Compound	System	Functional	Remark	ΔΦ_e, positive for increasing effective work function [eV]
O in place of N in the a-Al2O3 stack between TiN(001) electrodes, with an added 5.2 O/nm²	interface 1, first electrode layer from the oxide, 5 titanium neighbours, N = 8.6×10¹³ cm⁻²	HSE	one site in one model; only its sign was checked against measurements	-0.07
interstitial H in a stack of monoclinic HfO2(010) between W(110) electrodes with 5.6 more O per nm²	1.3 Å from the electrode's outer plane at interface 1, 9.4×10¹³ per cm²	HSE	one site in one model; only its sign was checked against measurements	-0.03
C doping on the O site in an amorphous Al2O3 capacitor stack with Mo(110) electrodes on both sides	outermost electrode layer at interface 1, site coordinated by 1 Al + 3 Mo, 8.9×10¹³ cm⁻²	LAK	one site in one model; the defect moves or rebonds away from this site; another form of the defect shifts it differently; only its sign was checked against measurements	0.04
V_O in a TaN(001)-electrode stack of amorphous Al2O3	3.9 angstrom from the electrode's outer atomic plane at interface no. 1, inside non-crystalline Al2O3, bonding partners 4 Al, 8.0×10¹³ per square centimetre	LAK	one site in one model; includes another atom's leaving its site; includes a wider rearrangement of the stack; only its sign was checked against measurements	-0.01
Al in place of Ti in the a-Ta2O5 stack between TiN(001) electrodes, with an added 5.2 O/nm²	outermost electrode layer at interface 1, site coordinated by 5 N + 1 O, 8.6×10¹³ cm⁻²	r²SCAN	one site in one model; only its sign was checked against measurements	0.08
N vacancy in a stack of monoclinic ZrO2(010) between TiN(001) electrodes with 5.5 more O per nm²	located in the electrode at a distance of 4.3 Å from interface #1, CN = 6 (Ti), areal concentration 9.2×10¹³ cm⁻²	GGA-PBEsol	one site in one model; only its sign was checked against measurements	0.02
La in place of Si in the a-SiO2 stack between TaN(001) electrodes, with an added 4.0 O/nm²	3.7 angstrom from the electrode's outer atomic plane at interface no. 1, inside non-crystalline SiO2, bonding partners 4 O, 8.0×10¹³ per square centimetre	r²SCAN	one site in one model; includes another atom's leaving its site; only its sign was checked against measurements	-0.67
C vacancy in a stack of amorphous HfO2 between Ti3AlC(001) electrodes	located in the electrode at a distance of 2.0 Å from interface #1, CN = 6 (Ti), areal concentration 7.2×10¹³ cm⁻²	GGA-PBEsol	one site in one model; the oxide holds a little charge at the Fermi level; only its sign was checked against measurements	0.00